Computed values

formula & space group & system & theory & remark & result \\
\hline
amorphous In-Ga-Zn oxide (In:Ga:Zn = 1:2:1) & - & O atom (of a hydroxyl; neighbours In at 2.20 Å (which has 5 O), In at 2.20 Å (6 O), Ga at 2.29 Å (5 O); H at 0.994 Å; 0.99 Å from the defect) at interstitial H (charge -1; as a hydroxyl; nearest metals In at 2.6 Å, In at 2.6 Å, Ga at 2.7 Å, Ga at 2.8 Å and Ga at 3.0 Å) & LAK ΔSCF on r2SCAN geometries & a learned potential made the glass; metals trap two of the electrons, and in HSE06 such forms are almost never as stable as charge +1; includes a lasting rearrangement of the glass; without the cell's charged background, about 0.2 eV higher per unit of positive charge & O 1s core-level shift (CLS) from the mean O binding energy in the pristine film 0.95 eV \\
hexagonal Al0.67Sc0.33N (layered, basal planes fixed flat) with site occupancies of 2.08% Hf (cation) and 2.08% C (anion) & - & zero stress, one Al31Sc16HfCN47 special quasirandom structure (SQS) & r2SCAN+rVV10 & - & unit-cell volume per cation site 22.06 Å3; lattice constant ratio (c/a) 1.251 \\
single layer Si2SeTe of SnS type (upper: Si and Se, lower: Si and Te) & - & diagonal-displacement phase, variable-cell relaxed & LDA & not checked against measurements; rough, as the gap is nearly or fully closed; the gap closes away from the polar form, so it's sensitive to the k-mesh; the gap closes, so it's sensitive to the k-mesh & relative energy E_rel with the polar configuration as reference 15.84 meV per 4-atom cell \\
AlP (F-43m) with Ge on 6.25% of the Al sites (1.5×10²¹ cm⁻³) & - & periodic array of neutral dopants, at the undoped r2SCAN lattice, no spin-orbit coupling & LAK on r2SCAN geometries & the same calculation in HSE06 missed its lab check; its carriers are neither clearly free nor bound & calculated ΔEg on doping (host-like band edges) -0.014 eV \\
non-crystalline In–Ga–Zn oxide with [In]:[Ga]:[Zn] = 1:3:6 & - & O atom (bonded to 1 Ga and 3 Zn; 2.80 Å from the defect) at an O vacancy holding one H (charge -1; as H on metal; the missing O was bonded to 1 Ga and 2 Zn; nearest metals Ga at 1.8 Å, Zn at 1.9 Å, Zn at 2.5 Å, Ga at 2.9 Å and Zn at 3.4 Å) & LAK on r2SCAN geometries & such values missed their lab check; a learned potential made the glass; it may ionize in a larger cell; metals trap two of the electrons, and in HSE06 such forms are almost never as stable as charge +1 & C_Q(¹⁷O) 2.54 MHz \\
Au (gold) & No. 225 & V_Au at the (111) CTB (coherent twin boundary), vs. its position in the bulk host & PBEsol on rescaled r2SCAN geometries (VASP) & not checked against measurements & site energy ΔE in a hexagonal (ABA) stacking environment, 0.0 Å from the central plane of the planar defect 0.047 eV; relative energy of the site with local cubic stacking at a distance of 2.4 Å from the middle of the fault 0.026 eV \\
non-crystalline In–Ga–Zn oxide with [In]:[Ga]:[Zn] = 2:1:2 & - & In atom (neighbours O at 2.04, 2.07, 2.12, 2.28 and 2.45 Å; nearest metal In at 3.19 Å; 2.77 Å from the defect) at interstitial H (charge +1; as a hydroxyl; nearest metals Zn at 2.5 Å, Zn at 2.6 Å, In at 2.8 Å, In at 2.8 Å and In at 3.2 Å) & LAK on r2SCAN geometries & such values missed their lab check, which had only other elements; a learned potential made the glass; includes a lasting rearrangement of the glass & ¹¹⁵In quadrupolar coupling constant C_Q -375 MHz; ηQ 0.65 \\
4H-SiC & P63mc & Mg on Si's site next to Sc on Si's site, 4H polytype, charge +1, spin 2, on the hexagonal site of Si and the quasi-cubic site of Si, about Cs symmetry, nucleus: C with 3 Si at 1.86 to 1.88 Å and 1 Sc at 2.16 Å, with the most spin & HSE06 & the ground state is unsure & smallest-magnitude principal component of the carbon-13 HFC tensor 1.24 MHz; intermediate-magnitude principal value of the ¹³C hyperfine tensor 1.48 MHz; principal ¹³C hyperfine coupling constant of largest magnitude 43.0 MHz; part of the ¹³C hyperfine constant a_iso due to core-electron spin polarization -15.9 MHz \\